Calculated properties

harmonic transition-state theory on RPBE//rev-vdW-DF2 run on the reaction N2H4* + I* → NH2NH* + HI* on Mo(110) finished: log10 of the forward rate constant in s⁻¹ at 200 °C, per site at unit coverages = -6.8, log10 of the forward rate constant in s⁻¹ at 300 °C, per site at unit coverages = -3.2, log10 of the forward rate constant in s⁻¹ at 400 °C, per site at unit coverages = -0.7, lg(k_rev/s⁻¹) at 300 °C, site-normalised, unit coverages = 6.4
harmonic transition-state theory on RPBE//rev-vdW-DF2 run on transfer of one H atom from adsorbed cyclo[CH(SiH)CHCHCHCH] to the surface, giving cyclo[CH(Si)CHCHCHCH]*, on the silicon-terminated (10-12) facet of NbSi2 finished: log₁₀ of the forward rate constant k_f (s⁻¹) at 200 °C = 13.0, log₁₀ of the forward rate constant k_f (s⁻¹) at 300 °C = 13.1, log₁₀ of the forward rate constant k_f (s⁻¹) at 400 °C = 13.1, lg(k_rev/s⁻¹) at 300 °C, site-normalised, unit coverages = 9.7
B2GP-PLYP-D3(BJ)//ωB97X-D3(BJ) run on gaseous IrCl⁻, quartet, anion of: iridium monochloride (remark: a ground state's spin is unsure) finished: electronic energy difference E(doublet) − E(quartet) = 0.20 eV
optB88-vdW//rev-vdW-DF2 run on reaction Rh(Me-amd)(CO)2(g) + 3 O2(g) → Rh(s) + 4 CO2(g) + 2 HCN(g) + 7/2 H2(g), Me-amd: N,N'-dimethylacetamidinate (remark: this method missed its lab check, putting depositions too far uphill) finished: ZPE-uncorrected reaction energy (electronic energies only) = -9.48 eV, Δ_rG at 200 °C, p_i = 1 bar for every gas = -13.41 eV, Δ_rG at 300 °C, p_i = 1 bar for every gas = -14.07 eV, Δ_rG at 400 °C, p_i = 1 bar for every gas = -14.74 eV
HSE06 run on B3 AlP, Al-site B (B_Al), uncharged finished: isotropic on-site force constant of B = 11.6 eV/Å²
transition-state theory on r²SCAN+rVV10 run on low-k organosilicate glass (SiCOH) with a 1:1 CH3:Si ratio (Si22C22O33H66 supercell), reaction Si-O + HBr → Si-Br + H-O of one molecule with one Si-O bond, at one 1.64 Å bond picked for a low transition state, with the attacked Si bonded to O at 1.62, O at 1.64, O at 1.65 and C at 1.84 Å, and the leaving O to 2 Si at an angle of 127° to the bond (remark: not checked against measurements; the glass is a bond-switching model; rough, as the saddle's unstable mode wasn't resolved; no tunnelling or back reaction) finished: pre-exponential factor including the ZPE term at 900 °C (log10 of the value in s⁻¹) = 11.6
transition-state theory on HSE06-D3(BJ)//r²SCAN+rVV10 run on hydroxylated monoclinic ZrO2(-111), with 4.5 bridging OH per nm², reaction MoCl5 → MoCl4* + Cl* at a full inhibitor layer of bis(dimethylamino)dimethylsilane (bound by SiMe2(NMe2)2 + H* → SiC4H12N* + C2H7N; 2.3 per nm²), less one molecule per cell,, 1.33 nm² cell, gas at 10 Pa (remark: not checked against measurements; from a constrained structure, not a true saddle; with estimated vibrations) finished: Arrhenius activation energy at 400 °C, relative to the adsorbed state = 0.98 eV, decadic logarithm of the rate coefficient in s⁻¹ for reaction out of the adsorbed state at 400 °C = 6.3, log10 of the forward turnover frequency in s⁻¹ at 400 °C, neglecting the reverse reaction = 4.1
HSE06 on r²SCAN geometries run on a-InGaZnO4 at a low density of 4.75 g/cm³, Zn atom (bonded to 3 O at 1.82 to 2.02 Å), defect-free quenched configuration #8 (remark: such values missed their lab check; a learned potential made the glass) finished: ⁶⁷Zn quadrupole coupling constant (C_Q) = 55.1 MHz
r²SCAN+rVV10 run on vacancy-compensated HfO2:Sr (space group Pca21, 6.25 at.% Sr on a cation basis, 3.12% of O sites empty, dopants filling neighboring cation planes ⊥ c in turn), at zero stress, Hf30Sr2O62 supercell without domain walls, tensor axes: 1 long axis, 3 along P (P = 0 in fluorite) finished: frozen-ion piezoelectric stress coefficient e33 = 0.51 C/m2, e33 − e33^(0), with e33^(0) the clamped-ion term = -1.95 C/m2, elastic constant C33 without internal-strain relaxation = 426 GPa
HSE06 run on beta-Si3N4 (space group P63/m), vacancy-Si pair (V_N–Si_N), charge -3, spin 1/2, on the N site with 3 Si at a mean 1.74 Å and the N site with 3 Si at a mean 1.74 Å, about C1 symmetry, nucleus: Si with 2 N at 1.79 to 1.83 Å and 2 Si at 2.18 to 2.34 Å, 2.34 Å from the atom with the most spin (remark: the isotropic part lacks core polarization) finished: isotropic part of the ²⁹Si hyperfine tensor = -87.6 MHz, ²⁹Si anisotropic hyperfine parameter b (with A∥ = a + 2b) = -12.9 MHz
ωB97M-V//ωB97X-D3(BJ) run on gas-phase electron-impact dissociative ionization COS + e⁻ → O⁺ + CS + 2e⁻ (remark: not checked against measurements; unsure, as CCSD(T) disagrees) finished: thermodynamic energy threshold E_thr at 0 K = 20.77 eV
r²SCAN-D4/SMD//B3LYP-D4 run on NH2OH-induced Ge-O bond rupture in the Ge(OH)3-OGe(OH)3 cluster model of GeO2 in aqueous media with the reagent's O as the donor atom, 3 extra explicit H2O, [etchant] = 1 M, associative pathway (remark: this method missed its lab check) finished: Gibbs free energy of association of the separated reactants into the reactant complex at 25 °C = 1.3 kJ/mol, Gibbs free energy of the first transition state (Ge-O bond formation) relative to the separated reactants at 25 °C = 20.5 kJ/mol, G_rel of the 1st intermediate (adduct, T = 25 °C, referenced to separated reactants) = -4.7 kJ/mol, relative free energy of the second transition structure (H transfer) at 25 °C, with the sum of the isolated reactants set to zero = 34.6 kJ/mol, Gibbs energy ΔG of the 2nd intermediate (addition complex) relative to the infinitely separated reactants at 25 °C = 33.3 kJ/mol, free energy of the third transition state (Ge-O bond breaking) with respect to the isolated reactants at 25 °C = 42.6 kJ/mol